DFT results

Formula, Space group, System, Method, Remark, Result
(101)-oriented α-cristobalite SiO₂ with a single-silanol surface concentration of 4.9 × 10¹⁴ cm⁻², -, "Zr atom (in C6H18N3Zr; bonded to 3 N, and to 2 O of the surface) of the adsorbed product of the step O-H* + Zr(NMe2)4 → O-Zr(NMe2)3* + HNMe2, θ = 0.61 nm⁻²", HSE06 ΔSCF on r2SCAN+rVV10 geometries, "its lab check passed, but had no case like this; its calibration, in a metal, may not carry over; the product may have lower forms; less sure for a transition metal in a compound", zirconium 3d5/2 ionisation energy referred to the adsorbate-free surface's vacuum level after calibration against a single measured line 186.18 eV
YB₄, P4/mbm, structure optimized with r2SCAN, PBEsol + Boltzmann transport with a constant mean free path, the same calculation in r2SCAN missed its lab check; so anisotropic that a polycrystal's value can lie far from the mean, "ordinary low-field Hall coefficient R_H for B ∥ a at 295 K (negative for electrons) -1.57 ×10⁻¹⁰ m³/C; 295 K low-field ordinary Hall coefficient (B along c, electrons negative, holes positive) -14.3 ×10⁻¹⁰ m³/C; low-field ordinary Hall constant at 295 K, averaged over field directions (positive if hole-like) -5.81 ×10⁻¹⁰ m³/C"
reaction Cu(hfac)(vtms)(g) + 3 Al(CH3)3(g) → CuAl2(s) + Al(hfac)(CH3)2(g) + vtms(g) + 7/3 CH3CCH(g) + 35/6 H2(g), -, "hfac: hexafluoroacetylacetonate, vtms: vinyltrimethylsilane, SiC5H12", ωB97M-V with measured sublimation enthalpies and rev-vdW-DF2's formation energy of the solid, this method missed its lab check, ΔH(298 K) of reaction 3.87 eV
a-InGaZnO₄ (6.9 OH/nm²), -, "surface In atom (bonded to 4 O, and to Cl of the adsorbate; 1.3 Å below the adsorbate-free surface's top heavy atom) beside reacted SiMe3Cl (split into C3H9Si (on O) and Cl (on In)), θ = 0.86 nm⁻²", r2SCAN ΔSCF on r2SCAN+rVV10 geometries, "its lab check passed, but had no case like this; one small patch, and a learned potential made the glass; the surface is metastable, as it has a lower form; its calibration, in a metal, may not carry over; other products may be lower", indium 3d5/2 ionisation energy referred to the adsorbate-free surface's vacuum level after calibration against a single measured line 449.71 eV
Si(001)-(2×1) with spectator H adatoms and a single C atom buried directly below the reaction site, -, "reaction SiH2Cl2(g) → SiH2Cl* + Cl* (dissociative adsorption) at the two atoms of one dimer (bare Si and bare Si), surface cell area 2.36 nm²", rev-vdW-DF2//r2SCAN+rVV10, not checked against measurements, adsorption energy of the reactant before it reacts (negative values mean binding) -0.44 eV; E_rxn (product vs. separated reactants) -2.32 eV
amorphous Ga-Zn oxide (Ga:Zn = 1:5), -, "O atom (bonded to 4 Zn at 1.90 to 2.04 Å), defect-free, quenched sample 2", LAK on r2SCAN geometries, such values missed their lab check; a learned potential made the glass, ¹⁷O QCC (C_Q) -1.80 MHz
"substrate-free HfO₂ film with a thickness of 8 cation layers, cut parallel to the (011) plane of the polar Pca21 crystal", -, "c as polar axis, positive polar surface functionalized with OH⁻ and negative one with H⁺, areal density 1 per 37 Å² each", r2SCAN+rVV10, not checked against measurements, "average bond length of 2-fold coordinated O at the negative polar surface 2.05 Å; mean Bader charge q_B of oxygen with 2 cation neighbours at the negatively polarised face -1.31 e; average bond length of 3-fold coordinated O at the negative polar surface 2.11 Å; mean Bader charge q_B of oxygen with 3 cation neighbours at the negatively polarised face -1.31 e; avg. OH–cation bond length (CN 2, negative polar face) 2.19 Å; mean Bader charge on OH bonded to 2 cations at the negative polar face -0.71 e"
clean Mo(110) surface, -, "Si atom (in SiH; bonded to H, and to 4 Mo of the surface) of reacted SiH2 (split into SiH (on Mo) and H (on Mo)), θ = 0.89 nm⁻²", r2SCAN ΔSCF on r2SCAN+rVV10 geometries, "its lab check passed, but had no case like this; other products may be lower", binding energy E_b of the silicon 2p3/2 level with respect to the Fermi energy after calibration to one experimental line 98.63 eV
clean Ru(0001) surface, -, "reaction Hf(MeCp)2Me(OMe) → Hf(MeCp)2(OMe)* + Me* (Hf(MeCp)2Me(OMe) = methoxo(methyl)bis(methylcyclopentadienyl)hafnium) at a full inhibitor layer of bis(dimethylamino)dimethylsilane (bound by SiMe2(NMe2)2 → SiC6H17N2* + ½ H2; 1.9 per nm²), 1.57 nm² surface unit cell", optB88-vdW//r2SCAN+rVV10, "not checked against measurements; a product has no bond to the surface, and might desorb; the inhibitors move aside, over an unknown barrier", ΔE_r for forming the adsorbed products from the non-interacting reactants 0.20 eV
acid hydrolysis of the Al–O bond in the Al₂O₃ cluster model AlF₂(H₂O)-OAl(OH)₂(H₂O) by aqueous H₃O⁺, -, "3 more waters included explicitly, 1 mol dm⁻³ etchant, proceeds by hydrolysis", r2SCAN-D4/SMD//B3LYP-D4, "this method missed its lab check; includes the metal's uptake of water; the metal may hold too few waters; forms with a further bridge, which can be much lower, were left out", free energy of the pre-reaction complex with respect to the isolated reactants at 25 °C -44.3 kJ/mol; free energy change from the separate reactants to the Al-O bond-breaking transition state at 25 °C 7.6 kJ/mol; ΔG(separated reactants → product complex) at 25 °C -21.7 kJ/mol
surface reaction Ti(CH₃)Cl₃* + SiCl₃* ⟶ Ti(CH₃)Cl₂* + SiCl₄* on the Si-terminated C54-TiSi₂(111) slab, -, -, RPBE//rev-vdW-DF2, this method puts whole depositions too far uphill; a pose that displaces a surface atom is lower, ΔE of reaction with adsorbates at infinite separation 0.74 eV
amorphous ternary oxide containing indium and gallium in a mole ratio of 1 to 1, -, "O atom (bonded to 1 In and 2 Ga; 2.89 Å from the defect) at interstitial H (charge +1; as a hydroxyl; nearest metals In at 2.7 Å, Ga at 2.7 Å, In at 2.7 Å, Ga at 2.8 Å and In at 2.9 Å)", r2SCAN, such values missed their lab check; a learned potential made the glass; includes a lasting rearrangement of the glass, ¹⁷O QCC (C_Q) 3.14 MHz; quadrupolar asymmetry 0.75
gaseous Mo(PF3)3⁻, -, "doublet, anion of: tris(trifluorophosphine)molybdenum", ωB97X-D3(BJ), -, energy of zero-point vibrations 0.841 eV
amorphous Si3N4 with 4.3 NH2 and 4.3 NH per nm², -, "surface N atom (bonded to 3 Si, and to Zr of the adsorbate; 1.5 Å below the adsorbate-free surface's top heavy atom) beside intact adsorbed ZrCl4, coverage 0.86 per nm²", r2SCAN ΔSCF on r2SCAN+rVV10 geometries, "its lab check passed, but had no case like this; one small patch, and a learned potential made the glass; the surface is metastable, as it has a lower form", nitrogen 1s ionisation energy referred to the adsorbate-free surface's vacuum level after calibration against a single measured line 401.97 eV; N 1s core-level shift with respect to the substrate line 0.95 eV; ΔBE_initial(N 1s) vs. substrate peak 1.32 eV; final-state contribution to the N 1s core-level shift relative to the substrate peak -0.37 eV
wurtzite ZnO, P63mc, "interstitial N, net spin 0 μB at charge +3 and 1 μB at charge +2", HSE06, the same atoms are lower as another defect; one charge is never the lowest (negative U); such values missed their lab check, "relaxation energy in charge state +3, from the equilibrium geometry of charge state +2 1.43 eV; HR factor, q = +3, starting at the q = +2 geometry 54; ħΩ (charge +3, +3/+2 configuration coordinate) 24 meV; relaxation energy in charge state +2, from the equilibrium geometry of charge state +3 1.51 eV; HR factor, q = +2, starting at the q = +3 geometry 57; ħΩ (charge +2, +3/+2 configuration coordinate) 24 meV"
YAG (Y3Al5O12), Ia-3d, "interstitial B, in the growth that favours it most, with chemical potentials relative to the elements of -0.09 eV for B", r2SCAN with HSE06 band edges, a lower state may be missing; an unsure finite-size correction; not checked against measurements, formation energy E_f of the defect with charge +3 for a Fermi level at the top of the valence band -8.08 eV; defect formation energy at mid-gap 1.30 eV